| crystal | symmetry | system | functional | remark | mean density of states in a window of roughly ±0.2 eV centred on EF [states/eV per atom] |
|---|---|---|---|---|---|
| Ba3Au | Cmcm | (110) surface, 4.2 Å film | r2SCAN+rVV10 | doubtful | 1.271 |
| Nb2RuAl3 | - | (10-10) film, about 13 Å thick (on the ordered crystal's own axes), with Ge for the outermost Al | DFT-HSE06 | - | 0.469 |
| Pd6NiIn5 | Immm | (001) surface, 12.9 Å film | DFT-HSE06 | - | 0.380 |
| ZrInSeS | R3m | (112̄0) slab, 3.6 Å thick layer | DFT-r2SCAN | - | 0.483 |
| Y3FeAg | - | (010) film, about 8 Å thick (on the ordered crystal's own axes), with Zn for the outermost Ag | DFT-r2SCAN | - | 1.008 |
| In4Sn | P4/nbm | (101) surface, 9.2 Å film | SG4 | - | 0.415 |
| HfTaSe₂Te₂ | C2/m | 2D sheet, 1-layer slab | rVV10 | doubtful | 0.544 |
| ZrAg2In | Fm-3m | (110) surface, 7.1 Å film | DFT-HSE06 | - | 0.507 |
| Sc₄RhGa₃ | - | thin film exposing the (110) face, about 9 Å thick, with indium in place of the outermost gallium | DFT-r2SCAN | - | 0.710 |
| Ti2WGe2 | P4/mbm | - | BEEF-vdW | - | 0.395 |
| NbRh₂Zn | I4/mmm | (100) slab, 8.1 Å thick layer | DFT-PBEsol | - | 0.846 |
| Sc₃NiGa₃Ge₂ | P6̄2m | - | DFT-r2SCAN | - | 0.496 |